Simulation summary

When INaO6Pt [P312, no. 149] is calculated with LDA, the E_form is -1.1 eV per atom.
We ran HSE06 on Al5CoNbTi [P4/mmm, no. 123] (remark: doubtful: it includes the strain energy of another functional's geometry) and found that its E_form is -0.2 eV per atom.
We ran HSE06 on Ge2AlTaO6 [Pmm2] and found that its E_form is -2.1 eV per atom.
We ran MACE-MPA-0+D3(BJ) (machine-learned potential) on KPZn [P-6m2, no. 187] and found that its E_form is -0.4 eV per atom.
When Al2Hf [Cmmm, no. 65] is calculated with PBEsol, the E_form is -0.4 eV per atom.
We ran r2SCAN on AgInTe2 [P-4m2, no. 115] and found that its E_form is -0.4 eV per atom. In experiments on AgInTe2 (I-42d), the formation enthalpy is -0.3187 eV/atom.
When ordered K0.5Rb0.5TlO [Cm, no. 8] is calculated with MACE-MPA-0 (machine-learned potential), the E_form is -1.0 eV per atom.
When CsNa2As [R3m] is calculated with r2SCAN, the E_form is -0.5 eV per atom.